Calculated properties

linear response in r²SCAN run on YCBr (space group C2/m) finished: electron-phonon coupling λ = 0.72
linear response in PBEsol run on ScBeB2 (space group Cmcm) finished: electron-phonon coupling λ = 0.25